Within RPBE, Cu (fcc) Σ=3 asymmetric tilt boundary, GB planes (552)/(112), rotation axis [1-10] (remark: not checked against measurements) is found to have a work of separation of 2.34 J m-2.
Within r2SCAN, the Σ5 (790)/(11 -3 0)[001] asymmetric tilt grain boundary in bcc W (remark: not checked against measurements) is found to have a work of separation of 5.01 J m-2.